DFT results

[r2SCAN] amorphous indium-zinc oxide (5:1 In:Zn), 12 Zn atoms, defect-free quenched configuration #7 (remark: not checked against measurements; a learned potential made the glass): standard deviation of per-atom Zn 1s binding-energy shifts in the initial-state approximation = 0.23 eV, lowest Zn 1s core-electron binding energy (CEBE) shift from the site average in the initial-state picture = -0.57 eV, highest Zn 1s binding energy shift from the atoms' average in the initial-state approximation = 0.37 eV